Relaxed structures from a DFT study of these cases:
- solid Fe(C10H14O2)(CO)3 (C10H14O2 has SMILES CCCC(=O)OC1=CC=CCC1); molecular crystal
- gaseous Fe(C10H14O2)(CO)3 (C10H14O2 has SMILES CCCC(=O)OC1=CC=CCC1)

They can include metastable forms, forms that only their symmetry keeps from distorting, and reference structures, such as a clean host or a free molecule. Many lattices were held, and may come from another functional.

The crystal (Fe(C10H14O2)(CO)3), relaxed in rev-vdW-DF2 with the lattice free:
{"group": "P2_1/c", "cell": {"a": 6.372, "b": 19.956, "c": 10.945, "beta": 112.34}, "sites": [["C", "4e", 0.0295, 0.1383, 0.1126], ["C", "4e", 0.0609, 0.6757, 0.0437], ["C", "4e", 0.0937, 0.6872, 0.1864], ["C", "4e", 0.1547, 0.5235, 0.3822], ["C", "4e", 0.1585, 0.607, 0.0292], ["C", "4e", 0.1704, 0.0688, 0.3473], ["C", "4e", 0.2334, 0.2432, 0.8437], ["C", "4e", 0.2605, 0.5715, 0.1609], ["C", "4e", 0.2968, 0.1741, 0.8135], ["C", "4e", 0.3048, 0.6711, 0.2913], ["C", "4e", 0.394, 0.6078, 0.2771], ["C", "4e", 0.4066, 0.6031, 0.7291], ["C", "4e", 0.4845, 0.6739, 0.7137], ["Fe", "4e", 0.0779, 0.5961, 0.2823], ["H", "4e", 0.0261, 0.575, 0.9589], ["H", "4e", 0.1209, 0.1792, 0.5179], ["H", "4e", 0.1478, 0.7163, 0.0128], ["H", "4e", 0.1531, 0.1519, 0.7317], ["H", "4e", 0.2413, 0.6043, 0.7397], ["H", "4e", 0.2924, 0.6128, 0.9889], ["H", "4e", 0.3064, 0.5191, 0.1563], ["H", "4e", 0.3201, 0.1431, 0.9014], ["H", "4e", 0.351, 0.6999, 0.6321], ["H", "4e", 0.3804, 0.703, 0.3782], ["H", "4e", 0.3876, 0.5719, 0.6424], ["H", "4e", 0.4578, 0.0866, 0.1449], ["H", "4e", 0.4717, 0.0783, 0.6825], ["H", "4e", 0.4891, 0.203, 0.6959], ["O", "4e", 0.003, 0.247, 0.2877], ["O", "4e", 0.1049, 0.1692, 0.0484], ["O", "4e", 0.2029, 0.0247, 0.9474], ["O", "4e", 0.3261, 0.0501, 0.4374], ["O", "4e", 0.367, 0.2145, 0.4097]]}

A free molecule (13 C, 1 Fe, 14 H and 5 O atoms), relaxed in rev-vdW-DF2:
33
pbc="F F F"
H 2.241 3.801 -4.132
H 3.25 3.652 -2.676
H 1.674 4.47 -2.586
H 0.951 2.84 -0.69
H 2.506 2.027 -0.78
H 0.513 2.276 -3.12
H 2.071 1.465 -3.214
H -0.137 -3.775 0.585
H 0.72 -3.614 2.119
H 1.928 -1.811 1.255
H 1.067 -1.997 -0.286
H -1.87 -3.356 2.316
H -1.725 -1.301 3.784
H -0.349 0.663 2.81
O -1.945 -2.393 -1.448
O -4.686 -1.235 1.908
O -2.356 1.851 0.038
O 0.362 -0.081 -1.64
C -1.93 -1.755 -0.479
C -3.583 -1.081 1.572
C -2.198 0.777 0.457
O 0.787 0.576 0.508
C 0.824 0.73 -0.861
C 2.212 3.626 -3.047
C 1.492 2.034 -1.218
C 1.539 2.294 -2.72
C 0.117 -3.056 1.378
C 0.924 -1.88 0.796
C -1.156 -2.573 2.044
C -1.135 -1.405 2.872
C -0.396 -0.321 2.342
C 0.189 -0.584 1.061
Fe -1.901 -0.864 1.05

A free molecule (13 C, 1 Fe, 14 H and 5 O atoms), relaxed in rev-vdW-DF2:
33
pbc="F F F"
H -3.27 3.169 -2.351
H -3.772 1.657 -1.559
H -2.079 1.884 -2.059
H -2.982 1.159 0.855
H -2.136 2.408 1.768
H -1.823 3.743 -0.373
H -3.514 3.546 0.115
H 3.647 -0.246 0.801
H 3.373 -1.154 2.289
H 1.462 0.118 2.717
H 1.768 1.038 1.23
H 3.388 -2.628 0.137
H 1.304 -3.906 0.788
H -0.78 -2.452 1.281
O 2.468 0.58 -1.915
O 1.622 -3.747 -2.71
O -1.709 -1.169 -1.954
O -0.018 1.787 -0.249
C 1.831 -0.286 -1.479
C 1.343 -2.918 -1.943
C -0.66 -1.378 -1.496
O -0.774 0.113 1.109
C -0.891 1.321 0.458
C -2.956 2.395 -1.636
C -2.226 1.956 0.763
C -2.635 3.005 -0.272
C 2.894 -0.836 1.345
C 1.647 0.023 1.631
C 2.538 -2.066 0.535
C 1.36 -2.818 0.848
C 0.212 -2.032 1.107
C 0.434 -0.62 0.996
Fe 0.936 -1.644 -0.777
